Task: estimate the AM05 result for CsRbKScH6 (F-43m, #216) (remark: doubtful: it includes the strain energy of another functional's geometry).
Answer: E_mix (ref. Rb2KScH6 and Cs2KScH6, both Fm-3m) 0.786 meV per atom